DFT results

Crystal, System, Method, Remark, "log10(net TOF / s⁻¹) at 150 °C, without competing reactions", "log10(net TOF / s⁻¹) at 250 °C, without competing reactions", "log10(net TOF / s⁻¹) at 350 °C, without competing reactions", "log10(net TOF / s⁻¹) at 450 °C, without competing reactions"
"methylated amorphous SiO2 (a model of SiOCH), with 2.8 Si-CH3 and 1.4 OH per nm², carrying the product of O-H* + Ru(dmbd)(CO)3 → O-Ru(CO)3(dmbd·H)*", "reaction Ru(CO)3(dmbd·H)* + H2 → RuH(CO)3* + dmbd·H2, in-plane cell area 1.45 nm², pressure of the gas 10 Pa", transition-state theory on rev-vdW-DF2//r²SCAN+rVV10, not checked against measurements; a higher saddle may lie on the way; one patch of a glass that a learned potential made; the slab may have a lower form, -8.3, -5.9, -4.4, -3.2